Calculated properties

surface step Ni(CH3)Cl* + H* ⟶ NiCl* + CH4* on Ni2Al3(10-11) terminated by Al
functional: rev-vdW-DF2
remark: this method puts whole depositions too far uphill
ΔE_rxn (species adsorbed separately): 0.11 eV

the reaction Ta(CH3OH)(CH3O)4(NH)* → Ta(CH3O)4(NH)* + CH3OH* on N-terminated ε-TaN(10-11)
functional: optB88-vdW//rev-vdW-DF2
remark: this method puts whole depositions too far uphill
ΔE_rxn (species adsorbed separately): -1.33 eV